First-principles data

Task: estimate the HISS result for an O vacancy near the interface of amorphous HfO2 on amorphous InGaZn4O7 (6.6 Å into the amorphous InGaZn4O7 from interface 2, at a site bonded to 1 Ga + 1 In + 2 Zn) (remark: one site in one model; a metastable level in HSE06; the glass itself may hold the carrier; the same calculation in HSE06 missed its lab check).
Answer: (+1/0) charge transition level above the VBM of amorphous InGaZn4O7 2.66 eV

Q: What does HSE06 give for interstitial O atom in the vicinity of the a-Al2O3/a-InGaZn4O7 interface (0.3 Å into the amorphous Al2O3 from interface 2, bonded to 1 Al + 1 O at charge 0, bonded to 2 Al + 1 Ga at charge -2) (remark: one site in one model; a metastable level; not converged with the cell's size; this method missed its lab check)?
A: The (0/-1) charge transition level above the VBM of amorphous InGaZn4O7 is 1.86 eV, the E_CBM(a-InGaZn4O7) − ε(0/-1) is 0.62 eV, the (0/-1) charge transition level above the VBM of amorphous Al2O3 is 1.94 eV, the E_CBM(a-Al2O3) − ε(0/-1) is 3.50 eV, the (-1/-2) charge transition level above the VBM of amorphous InGaZn4O7 is 1.45 eV and the E_CBM(a-InGaZn4O7) − ε(-1/-2) is 1.03 eV.